Relaxed structures from a DFT study of an Al vacancy near the interface of pseudomorphic Al0.25Ga0.75N on GaN(0001)

They can include metastable forms and reference structures, such as a clean host or a free molecule. Learned potentials proposed many of the starting structures, and made any amorphous part.

A periodic cell (Al19Ga140N160, charge +4, net moment 1 μB), relaxed in r2SCAN:
319
Lattice="12.7344 0 0 0 11.0283 0 0 0 25.7721" pbc="T T T"
N 3.176 1.828 0.638
N 6.356 1.829 0.717
N 9.54 1.829 0.674
N 12.729 1.827 0.711
N 1.59 4.577 0.697
N 4.76 4.577 0.696
N 7.946 4.584 0.716
N 11.135 4.584 0.719
N 3.176 7.342 0.721
N 6.356 7.34 0.67
N 9.541 7.343 0.716
N 12.727 7.339 0.676
N 1.585 10.101 0.713
N 4.765 10.099 0.721
N 7.95 10.098 0.717
N 11.132 10.098 0.721
Ga 1.591 0.913 1.356
Ga 4.757 0.915 1.359
Ga 7.958 0.91 1.365
Ga 11.128 0.911 1.361
Ga 3.175 3.654 1.356
Ga 6.356 3.67 1.369
Ga 9.541 3.66 1.363
Ga 12.727 3.666 1.366
Ga 1.577 6.421 1.359
Ga 4.772 6.422 1.358
Ga 7.946 6.427 1.361
Ga 11.138 6.427 1.363
Ga 3.172 9.179 1.376
Ga 6.362 9.171 1.365
Ga 9.542 9.179 1.373
Ga 12.725 9.173 1.362
N 1.591 0.915 3.295
N 4.766 0.915 3.297
N 7.954 0.914 3.303
N 11.137 0.915 3.301
N 3.179 3.665 3.294
N 6.36 3.67 3.304
N 9.545 3.668 3.303
N 12.732 3.67 3.303
N 1.586 6.424 3.299
N 4.772 6.424 3.298
N 7.952 6.428 3.301
N 11.14 6.428 3.303
N 3.178 9.183 3.309
N 6.361 9.181 3.302
N 9.545 9.184 3.309
N 12.731 9.182 3.302
Ga 6.361 1.832 3.946
Ga 9.547 1.832 3.95
Ga 12.731 1.832 3.945
Ga 1.589 4.588 3.947
Ga 4.769 4.588 3.948
Ga 7.955 4.59 3.946
Ga 11.139 4.59 3.946
Ga 3.179 7.342 3.946
Ga 6.362 7.344 3.95
Ga 9.546 7.346 3.948
Ga 12.731 7.345 3.95
Ga 1.586 10.105 3.947
Ga 4.771 10.104 3.947
Ga 7.954 10.103 3.948
Ga 11.139 10.104 3.946
Ga 3.179 1.832 3.952
N 0.001 1.836 5.895
N 3.183 1.837 5.899
N 6.365 1.836 5.895
N 9.551 1.836 5.896
N 1.593 4.592 5.897
N 4.773 4.592 5.897
N 7.958 4.592 5.895
N 11.144 4.593 5.895
N 0.001 7.35 5.897
N 3.183 7.349 5.896
N 6.365 7.349 5.897
N 9.551 7.35 5.895
N 1.591 10.109 5.895
N 4.774 10.109 5.895
N 7.958 10.107 5.895
N 11.143 10.107 5.894
Ga 1.591 0.918 6.532
Ga 4.775 0.917 6.532
Ga 7.959 0.917 6.528
Ga 11.143 0.917 6.529
Ga 0 3.675 6.532
Ga 3.183 3.675 6.534
Ga 6.366 3.675 6.53
Ga 9.551 3.675 6.528
Ga 1.591 6.431 6.532
Ga 4.774 6.431 6.531
Ga 7.959 6.432 6.528
Ga 11.143 6.431 6.529
Ga 0 9.189 6.529
Ga 3.183 9.189 6.528
Ga 6.367 9.189 6.528
Ga 9.552 9.189 6.529
N 1.596 0.922 8.491
N 4.777 0.922 8.491
N 7.963 0.922 8.484
N 11.147 0.921 8.485
N 0.005 3.679 8.493
N 3.186 3.679 8.495
N 6.369 3.68 8.491
N 9.556 3.679 8.484
N 1.594 6.434 8.492
N 4.777 6.434 8.49
N 7.963 6.436 8.483
N 11.146 6.436 8.486
N 0.003 9.194 8.486
N 3.186 9.193 8.487
N 6.37 9.193 8.484
N 9.556 9.193 8.487
Ga 0.002 1.839 9.11
Ga 3.187 1.841 9.114
Ga 6.373 1.838 9.107
Ga 9.557 1.841 9.107
Ga 1.596 4.599 9.117
Ga 4.777 4.599 9.114
Ga 7.967 4.6 9.106
Ga 11.144 4.6 9.11
Ga 0.001 7.357 9.109
Ga 3.186 7.356 9.11
Ga 6.373 7.356 9.104
Ga 9.555 7.355 9.109
Ga 1.593 10.111 9.11
Ga 4.78 10.11 9.109
Ga 7.963 10.112 9.107
Ga 11.148 10.113 9.112
N 0.006 1.841 11.079
N 3.191 1.846 11.091
N 6.379 1.84 11.074
N 9.562 1.845 11.07
N 1.601 4.603 11.098
N 4.778 4.604 11.093
N 7.972 4.604 11.071
N 11.148 4.605 11.077
N 0.005 7.364 11.075
N 3.189 7.361 11.079
N 6.377 7.359 11.068
N 9.559 7.356 11.075
N 1.595 10.117 11.078
N 4.784 10.113 11.077
N 7.966 10.116 11.072
N 11.154 10.118 11.079
Ga 1.593 0.922 11.691
Ga 4.791 0.92 11.685
Ga 7.975 0.923 11.688
Ga 11.148 0.925 11.698
Ga 3.191 3.681 11.695
Ga 6.386 3.68 11.668
Ga 9.559 3.68 11.691
Ga 12.731 3.678 11.68
Ga 7.968 6.442 11.691
Ga 11.15 6.443 11.696
Ga 1.594 6.452 11.688
Ga 4.786 6.454 11.683
Ga 0.007 9.199 11.701
Ga 3.187 9.202 11.687
Ga 6.379 9.195 11.689
Ga 9.559 9.196 11.683
N 6.391 3.684 13.636
N 9.564 9.2 13.644
N 1.627 0.943 13.675
N 4.767 0.937 13.667
N 8.009 0.945 13.664
N 11.13 0.948 13.679
N 9.563 3.649 13.668
N 3.194 3.653 13.74
N 12.732 3.677 13.654
N 1.566 6.476 13.675
N 4.816 6.479 13.668
N 7.94 6.461 13.667
N 11.185 6.464 13.673
N 0.014 9.174 13.685
N 3.184 9.207 13.657
N 6.383 9.165 13.665
Al 3.2 1.805 14.205
Ga 6.394 1.843 14.242
Al 9.566 1.848 14.25
Ga 1.558 4.632 14.208
Ga 4.831 4.634 14.198
Al 6.389 7.37 14.248
Ga 0.011 1.841 14.274
Ga 7.982 4.61 14.255
Ga 11.141 4.612 14.261
Al 0 7.376 14.259
Ga 3.191 7.373 14.261
Ga 9.56 7.365 14.261
Ga 1.597 10.126 14.284
Ga 4.793 10.105 14.252
Ga 7.975 10.119 14.258
Ga 11.149 10.12 14.267
N 3.214 1.831 16.161
N 9.572 1.849 16.159
N 6.393 1.888 16.216
N 4.836 4.606 16.239
N 7.941 4.589 16.232
N 11.185 4.594 16.238
N 0.011 7.379 16.172
N 3.189 7.408 16.246
N 6.38 7.362 16.158
N 9.559 7.4 16.235
N 4.755 10.092 16.228
N 8.002 10.102 16.233
N 11.122 10.103 16.242
N 0.033 1.882 16.276
N 1.559 4.6 16.254
N 1.639 10.146 16.293
Ga 3.202 3.696 16.363
Ga 4.813 0.921 16.768
Ga 7.989 0.927 16.81
Ga 11.146 0.925 16.816
Al 6.396 3.677 16.794
Ga 9.562 3.678 16.806
Al 12.726 3.686 16.814
Ga 7.97 6.446 16.815
Ga 1.591 6.474 16.808
Ga 4.793 6.475 16.798
Ga 11.15 6.456 16.819
Ga 0.006 9.215 16.831
Al 3.194 9.213 16.831
Ga 6.387 9.195 16.81
Al 9.56 9.199 16.821
Ga 1.637 0.974 16.855
N 5.001 0.792 18.695
N 6.384 3.665 18.706
N 12.704 3.679 18.722
N 3.182 9.196 18.742
N 9.559 9.197 18.724
N 8.018 0.939 18.784
N 11.116 0.938 18.79
N 9.554 3.632 18.78
N 7.93 6.449 18.79
N 1.555 6.482 18.788
N 4.807 6.476 18.78
N 11.179 6.471 18.792
N 6.387 9.15 18.785
N 0.019 9.202 18.805
N 1.721 1.042 18.969
Al 9.553 1.839 19.396
Ga 6.428 1.85 19.405
Ga 8.01 4.606 19.401
Ga 11.081 4.629 19.407
Ga 3.182 7.367 19.424
Al 6.407 7.382 19.394
Ga 9.549 7.375 19.402
Al 12.7 7.411 19.402
Ga 4.785 10.049 19.407
Ga 7.98 10.11 19.395
Ga 11.127 10.111 19.414
Ga 12.619 1.892 19.46
Ga 1.261 4.775 19.503
Ga 5.099 4.766 19.485
Ga 1.617 10.067 19.472
N 2.571 1.953 19.6
N 2.751 1.89 20.86
N 9.533 1.838 21.282
N 6.357 1.87 21.348
N 4.793 4.55 21.327
N 7.905 4.56 21.348
N 6.353 7.324 21.277
N 12.716 7.338 21.283
N 12.667 1.875 21.375
N 1.52 4.587 21.353
N 11.155 4.572 21.353
N 3.174 7.38 21.364
N 9.535 7.379 21.355
N 1.599 10.035 21.394
N 4.726 10.062 21.354
N 7.978 10.08 21.354
N 11.091 10.081 21.364
Ga 3.151 3.71 21.905
Ga 1.447 0.824 21.989
Ga 8.001 0.898 21.991
Ga 11.078 0.897 22.005
Al 6.377 3.656 22.002
Ga 9.535 3.66 21.992
Al 12.679 3.665 22.014
Ga 7.952 6.421 21.986
Ga 11.126 6.431 21.989
Ga 1.563 6.476 22.013
Ga 4.768 6.459 22.006
Ga 6.395 9.132 21.991
Ga 12.685 9.148 22.007
Al 3.167 9.169 22.013
Al 9.537 9.172 21.983
Ga 5.014 0.754 22.061
N 3.169 3.595 23.828
N 1.615 0.925 23.889
N 4.73 0.921 23.907
N 7.979 0.928 23.924
N 11.091 0.925 23.934
N 9.537 3.625 23.926
N 6.355 3.663 23.861
N 12.717 3.665 23.87
N 1.546 6.438 23.932
N 4.796 6.431 23.924
N 7.912 6.44 23.922
N 11.165 6.442 23.926
N 6.354 9.133 23.923
N 12.718 9.134 23.937
N 3.174 9.17 23.877
N 9.536 9.179 23.862
Al 3.163 1.821 24.53
Ga 1.572 4.573 24.54
Ga 4.766 4.569 24.539
Ga 6.377 1.846 24.573
Al 9.539 1.83 24.569
Ga 12.712 1.833 24.558
Ga 7.949 4.588 24.559
Ga 11.127 4.589 24.562
Ga 3.171 7.337 24.57
Al 6.362 7.332 24.564
Ga 9.539 7.348 24.555
Al 12.715 7.337 24.571
Ga 1.581 10.082 24.56
Ga 4.757 10.062 24.576
Ga 7.956 10.091 24.56
Ga 11.119 10.091 24.564

A periodic cell (Al19Ga140N160, charge +4, net moment 1 μB), relaxed in r2SCAN:
319
Lattice="12.7344 0 0 0 11.0283 0 0 0 25.7721" pbc="T T T"
N 3.196 1.836 0.634
N 0.023 1.833 0.692
N 6.378 1.835 0.71
N 9.568 1.836 0.672
N 1.604 4.59 0.712
N 4.786 4.59 0.717
N 7.971 4.591 0.719
N 11.159 4.591 0.714
N 6.378 7.348 0.675
N 0.014 7.35 0.671
N 3.194 7.351 0.717
N 9.564 7.351 0.718
N 1.607 10.116 0.693
N 4.786 10.109 0.709
N 7.974 10.105 0.721
N 11.154 10.107 0.716
Ga 1.614 0.922 1.346
Ga 4.78 0.921 1.347
Ga 11.154 0.92 1.349
Ga 3.195 3.662 1.349
Ga 0.014 9.185 1.348
Ga 7.979 0.918 1.353
Ga 0.01 3.669 1.36
Ga 6.382 3.672 1.366
Ga 9.564 3.667 1.356
Ga 1.597 6.436 1.357
Ga 4.792 6.436 1.359
Ga 7.966 6.434 1.356
Ga 11.159 6.434 1.354
Ga 3.194 9.191 1.357
Ga 6.38 9.181 1.354
Ga 9.563 9.186 1.368
N 1.602 0.92 3.29
N 4.777 0.92 3.291
N 7.967 0.92 3.298
N 11.151 0.92 3.294
N 0.007 3.672 3.3
N 3.189 3.67 3.292
N 6.372 3.675 3.305
N 9.558 3.673 3.3
N 1.596 6.432 3.299
N 4.782 6.433 3.3
N 7.963 6.434 3.3
N 11.151 6.433 3.299
N 0.009 9.189 3.293
N 3.188 9.191 3.299
N 6.371 9.188 3.298
N 9.558 9.19 3.308
Ga 0.007 1.836 3.942
Ga 3.189 1.837 3.946
Ga 6.371 1.836 3.941
Ga 9.557 1.837 3.944
Ga 1.598 4.593 3.941
Ga 4.779 4.593 3.941
Ga 7.965 4.595 3.942
Ga 11.148 4.594 3.941
Ga 0.005 7.353 3.944
Ga 3.188 7.352 3.941
Ga 6.372 7.352 3.946
Ga 9.556 7.35 3.943
Ga 1.597 10.111 3.941
Ga 4.78 10.11 3.94
Ga 7.963 10.109 3.941
Ga 11.15 10.11 3.941
N 0.003 1.837 5.892
N 3.184 1.838 5.894
N 6.367 1.837 5.89
N 9.553 1.838 5.893
N 1.593 4.595 5.891
N 4.775 4.595 5.891
N 7.96 4.595 5.891
N 11.145 4.595 5.891
N 0.001 7.354 5.893
N 3.185 7.354 5.891
N 6.368 7.353 5.894
N 9.552 7.352 5.892
N 1.593 10.112 5.891
N 4.776 10.111 5.891
N 7.959 10.11 5.891
N 11.145 10.111 5.892
Ga 1.594 0.919 6.533
Ga 4.777 0.919 6.531
Ga 7.96 0.919 6.528
Ga 11.145 0.92 6.531
Ga 0.002 3.676 6.53
Ga 3.186 3.676 6.531
Ga 6.369 3.676 6.528
Ga 9.552 3.676 6.528
Ga 1.594 6.434 6.527
Ga 4.777 6.433 6.529
Ga 7.961 6.433 6.53
Ga 11.144 6.434 6.528
Ga 0.003 9.192 6.531
Ga 3.185 9.192 6.531
Ga 6.369 9.191 6.529
Ga 9.552 9.191 6.529
N 1.586 0.921 8.49
N 4.768 0.921 8.486
N 7.952 0.921 8.482
N 11.137 0.922 8.487
N 3.179 3.677 8.486
N 6.362 3.677 8.483
N 9.543 3.678 8.482
N 12.728 3.676 8.488
N 1.587 6.436 8.48
N 4.77 6.435 8.482
N 7.953 6.435 8.482
N 11.136 6.436 8.481
N 3.177 9.194 8.488
N 6.362 9.193 8.482
N 9.544 9.193 8.485
N 12.731 9.194 8.486
Ga 3.177 1.84 9.118
Ga 6.361 1.84 9.114
Ga 9.54 1.841 9.112
Ga 12.727 1.839 9.119
Ga 1.586 4.599 9.111
Ga 4.77 4.598 9.114
Ga 7.952 4.598 9.115
Ga 11.131 4.599 9.111
Ga 3.178 7.352 9.113
Ga 6.361 7.356 9.113
Ga 9.542 7.353 9.114
Ga 12.727 7.353 9.109
Ga 1.585 10.112 9.12
Ga 4.771 10.112 9.115
Ga 7.95 10.113 9.117
Ga 11.134 10.111 9.112
N 3.171 1.841 11.085
N 6.355 1.839 11.075
N 9.533 1.842 11.071
N 12.723 1.837 11.09
N 1.583 4.603 11.071
N 4.767 4.6 11.074
N 7.947 4.599 11.075
N 11.124 4.601 11.071
N 3.175 7.353 11.074
N 6.358 7.358 11.071
N 9.538 7.353 11.073
N 12.722 7.354 11.067
N 1.581 10.115 11.093
N 4.769 10.114 11.077
N 7.943 10.116 11.078
N 11.13 10.113 11.074
Ga 1.582 0.925 11.703
Ga 4.77 0.921 11.698
Ga 7.943 0.924 11.707
Ga 11.117 0.92 11.691
Ga 3.175 3.688 11.692
Ga 6.357 3.676 11.695
Ga 9.535 3.678 11.701
Ga 12.72 3.69 11.677
Ga 1.58 6.441 11.696
Ga 4.77 6.438 11.699
Ga 7.945 6.436 11.701
Ga 11.129 6.438 11.697
Ga 3.183 9.189 11.687
Ga 6.357 9.191 11.706
Ga 9.534 9.191 11.688
Ga 12.715 9.187 11.69
N 12.712 3.694 13.638
N 9.531 9.195 13.645
N 1.604 0.944 13.731
N 4.732 0.939 13.674
N 7.96 0.942 13.683
N 11.077 0.938 13.67
N 9.531 3.644 13.671
N 3.171 3.66 13.662
N 6.352 3.67 13.655
N 1.547 6.461 13.665
N 4.796 6.457 13.668
N 7.911 6.453 13.67
N 11.154 6.457 13.667
N 3.183 9.189 13.655
N 6.348 9.163 13.681
N 12.71 9.153 13.668
Al 3.2 1.872 14.219
Ga 12.671 1.868 14.209
Ga 1.577 10.069 14.216
Ga 6.344 1.84 14.292
Al 9.515 1.846 14.262
Ga 1.576 4.608 14.258
Ga 4.77 4.606 14.267
Ga 7.939 4.599 14.274
Ga 11.113 4.607 14.264
Ga 3.176 7.343 14.269
Al 12.715 7.347 14.254
Al 6.355 7.357 14.26
Ga 9.53 7.356 14.267
Ga 4.768 10.12 14.283
Ga 7.943 10.114 14.274
Ga 11.116 10.108 14.262
N 9.514 1.841 16.171
N 3.171 1.872 16.162
N 12.69 1.886 16.243
N 1.532 4.588 16.22
N 4.798 4.584 16.228
N 7.904 4.575 16.244
N 11.148 4.581 16.235
N 3.171 7.389 16.241
N 6.354 7.362 16.164
N 9.532 7.394 16.235
N 12.717 7.358 16.16
N 7.974 10.099 16.244
N 11.094 10.095 16.238
N 6.306 1.861 16.293
N 1.608 10.084 16.255
N 4.724 10.116 16.278
Ga 1.567 0.933 16.387
Ga 7.926 0.92 16.837
Ga 11.088 0.916 16.805
Ga 3.163 3.712 16.838
Al 6.344 3.68 16.837
Ga 9.525 3.677 16.827
Al 12.714 3.704 16.803
Ga 1.569 6.442 16.822
Ga 4.778 6.437 16.824
Ga 7.939 6.437 16.825
Ga 11.122 6.442 16.812
Al 3.183 9.179 16.818
Ga 6.362 9.186 16.824
Al 9.529 9.19 16.827
Ga 12.699 9.178 16.807
Ga 4.697 0.935 16.866
N 6.356 3.669 18.741
N 12.72 3.706 18.71
N 3.175 3.868 18.727
N 3.202 9.161 18.724
N 9.546 9.2 18.729
N 7.934 0.935 18.808
N 11.07 0.931 18.782
N 9.538 3.634 18.798
N 7.929 6.45 18.791
N 1.53 6.481 18.794
N 4.836 6.47 18.793
N 11.15 6.463 18.781
N 6.378 9.156 18.795
N 12.711 9.158 18.785
N 4.601 0.954 18.977
Al 9.481 1.845 19.4
Ga 1.585 4.608 19.388
Ga 4.785 4.599 19.387
Ga 7.947 4.601 19.407
Ga 11.092 4.64 19.402
Ga 3.2 7.276 19.397
Al 6.391 7.345 19.4
Al 12.695 7.322 19.397
Ga 9.533 7.367 19.404
Ga 7.967 10.108 19.417
Ga 11.111 10.101 19.419
Ga 6.375 1.889 19.469
Ga 12.407 2.042 19.483
Ga 1.608 9.745 19.498
Ga 4.795 9.978 19.46
N 3.381 1.22 19.61
N 3.35 1.417 20.869
N 9.582 1.835 21.283
N 0.03 1.876 21.324
N 1.561 4.577 21.35
N 6.398 7.338 21.288
N 12.729 7.35 21.282
N 6.429 1.881 21.395
N 4.84 4.572 21.354
N 7.942 4.57 21.362
N 11.192 4.567 21.351
N 3.195 7.373 21.355
N 9.563 7.385 21.359
N 1.633 10.045 21.354
N 4.784 10.027 21.38
N 8.013 10.087 21.367
N 11.12 10.087 21.362
Ga 1.584 0.874 21.893
Ga 4.933 0.841 21.985
Ga 8.021 0.908 22.002
Ga 11.125 0.897 22
Al 0.01 3.696 21.994
Al 6.402 3.679 22.004
Ga 9.562 3.666 21.983
Ga 3.204 3.961 22.046
Ga 7.979 6.423 21.987
Ga 11.145 6.429 21.987
Ga 1.573 6.474 21.985
Ga 4.824 6.467 21.986
Ga 6.429 9.144 22.003
Al 3.222 9.154 22.009
Al 9.56 9.175 21.986
Ga 12.701 9.156 22.007
N 1.667 0.945 23.824
N 4.758 0.934 23.889
N 8.019 0.933 23.936
N 11.133 0.937 23.923
N 3.2 3.634 23.901
N 9.568 3.631 23.924
N 0.014 3.671 23.858
N 6.386 3.675 23.875
N 1.569 6.448 23.922
N 4.825 6.449 23.925
N 7.941 6.449 23.93
N 11.193 6.448 23.926
N 0.016 9.149 23.929
N 6.388 9.143 23.937
N 3.2 9.18 23.869
N 9.569 9.186 23.866
Ga 0.025 1.84 24.529
Al 3.207 1.829 24.522
Ga 1.616 10.105 24.531
Ga 6.396 1.844 24.55
Al 9.571 1.839 24.562
Ga 1.579 4.596 24.561
Ga 4.823 4.597 24.566
Ga 7.979 4.593 24.555
Ga 11.153 4.591 24.551
Al 0.009 7.347 24.561
Ga 3.198 7.346 24.558
Al 6.389 7.346 24.564
Ga 9.565 7.354 24.552
Ga 4.792 10.093 24.55
Ga 7.986 10.1 24.559
Ga 11.148 10.101 24.557

A periodic cell (Al19Ga140N160, net moment 1 μB), relaxed in r2SCAN:
319
Lattice="12.7344 0 0 0 11.0283 0 0 0 25.7721" pbc="T T T"
N 3.183 1.838 0.661
N 6.367 1.84 0.717
N 9.55 1.838 0.671
N 12.732 1.84 0.717
N 1.588 4.594 0.717
N 4.777 4.594 0.717
N 7.957 4.594 0.716
N 11.142 4.594 0.717
N 3.183 7.353 0.716
N 6.367 7.352 0.67
N 9.55 7.354 0.715
N 12.733 7.352 0.67
N 1.592 10.107 0.716
N 4.773 10.107 0.716
N 7.96 10.108 0.715
N 11.139 10.108 0.715
Ga 1.597 0.922 1.338
Ga 4.768 0.922 1.338
Ga 7.964 0.921 1.342
Ga 11.135 0.921 1.342
Ga 3.182 3.668 1.338
Ga 9.55 3.67 1.342
Ga 1.585 6.437 1.342
Ga 4.78 6.437 1.342
Ga 7.953 6.436 1.341
Ga 11.146 6.436 1.341
Ga 6.367 9.184 1.341
Ga 12.732 9.184 1.341
Ga 6.367 3.676 1.354
Ga 12.732 3.676 1.354
Ga 3.182 9.189 1.353
Ga 9.55 9.19 1.352
N 1.593 0.92 3.293
N 4.772 0.92 3.293
N 7.96 0.919 3.296
N 11.139 0.919 3.296
N 3.182 3.673 3.293
N 6.366 3.676 3.303
N 9.549 3.674 3.296
N 12.733 3.676 3.303
N 1.589 6.434 3.296
N 4.776 6.434 3.296
N 7.956 6.434 3.296
N 11.143 6.434 3.296
N 3.182 9.19 3.303
N 6.366 9.188 3.296
N 9.55 9.19 3.303
N 12.733 9.188 3.296
Ga -0.001 1.836 3.933
Ga 3.182 1.838 3.936
Ga 6.366 1.836 3.933
Ga 9.55 1.838 3.937
Ga 1.592 4.595 3.933
Ga 4.773 4.595 3.933
Ga 7.959 4.595 3.934
Ga 11.14 4.595 3.934
Ga 3.182 7.351 3.934
Ga 6.366 7.352 3.937
Ga 9.55 7.351 3.934
Ga 12.733 7.352 3.937
Ga 1.59 10.11 3.933
Ga 4.775 10.11 3.933
Ga 7.957 10.109 3.934
Ga 11.142 10.109 3.934
N -0.001 1.837 5.887
N 3.183 1.838 5.888
N 6.366 1.837 5.887
N 9.55 1.838 5.889
N 1.591 4.595 5.887
N 4.774 4.595 5.887
N 7.958 4.595 5.888
N 11.141 4.595 5.888
N -0.001 7.352 5.889
N 3.183 7.352 5.887
N 6.366 7.352 5.889
N 9.55 7.352 5.888
N 1.59 10.109 5.887
N 4.775 10.109 5.887
N 7.958 10.109 5.888
N 11.142 10.109 5.888
Ga 1.59 0.918 6.525
Ga 4.774 0.918 6.524
Ga 7.957 0.918 6.525
Ga 11.142 0.918 6.525
Ga -0.001 3.676 6.524
Ga 3.182 3.676 6.524
Ga 6.366 3.676 6.524
Ga 9.55 3.676 6.525
Ga 1.591 6.432 6.525
Ga 4.774 6.432 6.525
Ga 7.958 6.433 6.525
Ga 11.141 6.433 6.525
Ga -0.001 9.19 6.525
Ga 3.182 9.19 6.524
Ga 6.366 9.19 6.525
Ga 9.55 9.19 6.525
N 1.59 0.918 8.477
N 4.774 0.918 8.477
N 7.958 0.918 8.478
N 11.141 0.918 8.478
N 3.182 3.676 8.477
N 6.366 3.676 8.48
N 9.55 3.676 8.478
N 12.733 3.676 8.48
N 1.59 6.433 8.477
N 4.774 6.433 8.477
N 7.958 6.433 8.478
N 11.141 6.433 8.478
N 3.182 9.19 8.479
N 6.366 9.19 8.478
N 9.55 9.19 8.48
N 12.733 9.19 8.478
Ga 3.183 1.838 9.113
Ga 6.366 1.836 9.116
Ga 9.55 1.838 9.114
Ga 12.733 1.836 9.116
Ga 1.592 4.595 9.116
Ga 4.773 4.595 9.116
Ga 7.959 4.596 9.116
Ga 11.14 4.596 9.116
Ga -0.001 7.352 9.114
Ga 3.182 7.35 9.115
Ga 6.366 7.352 9.114
Ga 9.55 7.351 9.117
Ga 1.589 10.109 9.116
Ga 4.776 10.109 9.116
Ga 7.957 10.109 9.117
Ga 11.142 10.109 9.117
N 3.183 1.837 11.064
N 6.367 1.835 11.07
N 9.55 1.838 11.065
N 12.733 1.835 11.07
N 1.593 4.596 11.069
N 4.772 4.596 11.069
N 7.961 4.597 11.07
N 11.138 4.597 11.07
N 3.183 7.348 11.069
N 9.55 7.35 11.072
N 6.367 7.352 11.065
N 12.733 7.352 11.065
N 1.588 10.11 11.07
N 4.777 10.11 11.07
N 7.956 10.11 11.071
N 11.143 10.11 11.071
Ga 1.592 0.919 11.709
Ga 4.773 0.919 11.709
Ga 7.96 0.919 11.71
Ga 11.139 0.919 11.71
Ga 3.182 3.674 11.708
Ga 6.367 3.676 11.696
Ga 9.55 3.674 11.71
Ga 12.732 3.676 11.696
Ga 1.589 6.434 11.709
Ga 4.776 6.434 11.709
Ga 7.956 6.434 11.711
Ga 11.143 6.434 11.711
Ga 3.182 9.188 11.697
Ga 6.367 9.188 11.71
Ga 9.55 9.19 11.701
Ga 12.732 9.188 11.71
N 6.368 3.677 13.64
N 12.731 3.677 13.64
N 3.182 9.187 13.641
N 9.549 9.191 13.648
N 1.621 0.936 13.667
N 4.744 0.936 13.667
N 7.99 0.936 13.668
N 11.109 0.936 13.668
N 3.182 3.64 13.667
N 9.549 3.64 13.669
N 1.559 6.451 13.667
N 4.806 6.452 13.667
N 7.927 6.451 13.67
N 11.172 6.451 13.67
N 6.367 9.154 13.668
N 12.732 9.153 13.668
Al 3.183 1.837 14.267
Ga 6.367 1.84 14.282
Al 9.55 1.838 14.274
Ga 12.732 1.84 14.282
Ga 1.588 4.595 14.282
Ga 4.777 4.595 14.282
Ga 7.957 4.595 14.286
Ga 11.142 4.595 14.286
Al -0.001 7.352 14.274
Ga 3.183 7.351 14.287
Al 6.366 7.352 14.274
Ga 9.55 7.353 14.287
Ga 1.592 10.106 14.283
Ga 4.773 10.106 14.283
Ga 7.957 10.11 14.289
Ga 11.142 10.11 14.289
N 3.183 1.837 16.165
N 9.55 1.839 16.167
N 6.368 1.879 16.233
N 12.732 1.879 16.233
N 1.554 4.575 16.233
N 4.811 4.575 16.232
N 7.928 4.579 16.243
N 11.171 4.579 16.243
N -0.001 7.352 16.168
N 3.183 7.381 16.244
N 6.366 7.352 16.168
N 9.55 7.391 16.244
N 1.626 10.085 16.233
N 4.739 10.085 16.233
N 7.987 10.093 16.245
N 11.112 10.093 16.245
Ga 1.605 0.925 16.842
Ga 4.761 0.925 16.843
Ga 7.96 0.926 16.848
Ga 11.139 0.926 16.848
Ga 3.182 3.658 16.839
Al 6.367 3.676 16.84
Ga 9.55 3.669 16.846
Al 12.732 3.676 16.84
Ga 1.583 6.43 16.848
Ga 4.782 6.43 16.848
Ga 7.952 6.438 16.846
Ga 11.147 6.438 16.846
Ga 0.003 9.184 16.848
Al 3.183 9.186 16.841
Ga 6.362 9.185 16.849
Al 9.55 9.193 16.844
N 1.436 0.828 18.74
N 4.927 0.828 18.741
N 6.376 3.681 18.736
N 12.722 3.681 18.736
N 3.182 3.859 18.738
N 3.182 9.176 18.736
N 9.55 9.193 18.737
N 8.004 0.942 18.806
N 11.095 0.941 18.806
N 9.549 3.64 18.805
N 1.546 6.461 18.807
N 4.819 6.462 18.807
N 7.931 6.451 18.805
N 11.168 6.451 18.806
N 6.377 9.14 18.806
N 12.723 9.139 18.806
Al 9.549 1.844 19.41
Ga 6.376 1.861 19.418
Ga 12.721 1.862 19.419
Ga 1.559 4.593 19.42
Ga 4.804 4.594 19.419
Ga 7.958 4.595 19.411
Ga 11.14 4.595 19.411
Ga 3.183 7.345 19.407
Al 6.376 7.35 19.41
Al 12.723 7.349 19.41
Ga 9.55 7.363 19.409
Ga 1.604 10.082 19.418
Ga 4.761 10.083 19.417
Ga 7.962 10.111 19.406
Ga 11.137 10.11 19.406
N 9.55 1.842 21.301
N 12.728 7.35 21.301
N 6.372 7.35 21.301
N 6.376 1.88 21.374
N 12.723 1.88 21.374
N 1.548 4.582 21.375
N 4.816 4.583 21.374
N 7.926 4.576 21.371
N 11.173 4.576 21.372
N 3.182 7.388 21.37
N 9.55 7.391 21.37
N 1.621 10.077 21.374
N 4.744 10.077 21.374
N 7.992 10.092 21.368
N 11.107 10.092 21.368
N 3.183 1.837 21.586
Ga 1.549 0.893 21.973
Ga 4.816 0.893 21.973
Ga 7.973 0.922 21.975
Ga 11.126 0.922 21.975
Ga 3.182 3.724 21.974
Al 6.37 3.678 21.983
Ga 9.549 3.67 21.977
Al 12.729 3.678 21.983
Ga 1.579 6.445 21.975
Ga 4.785 6.445 21.975
Ga 7.955 6.435 21.976
Ga 11.144 6.435 21.976
Al 3.182 9.186 21.98
Ga 6.374 9.176 21.974
Al 9.549 9.191 21.973
Ga 12.724 9.176 21.974
N 1.615 0.933 23.938
N 4.75 0.932 23.938
N 7.995 0.939 23.932
N 11.104 0.939 23.932
N 3.182 3.647 23.939
N 9.549 3.636 23.933
N 6.367 3.676 23.873
N 12.731 3.676 23.873
N 1.554 6.455 23.932
N 4.811 6.455 23.932
N 7.924 6.452 23.932
N 11.175 6.453 23.933
N 6.369 9.148 23.931
N 12.73 9.148 23.931
N 3.182 9.188 23.872
N 9.549 9.19 23.866
Al 3.183 1.837 24.53
Ga 6.372 1.844 24.539
Al 9.55 1.838 24.545
Ga 12.727 1.844 24.539
Ga 1.581 4.597 24.54
Ga 4.783 4.597 24.54
Ga 7.956 4.594 24.537
Ga 11.143 4.594 24.538
Ga 3.182 7.354 24.537
Al 6.369 7.352 24.545
Ga 9.55 7.357 24.535
Al 12.731 7.352 24.545
Ga 1.592 10.1 24.538
Ga 4.772 10.1 24.538
Ga 7.963 10.107 24.535
Ga 11.136 10.107 24.535
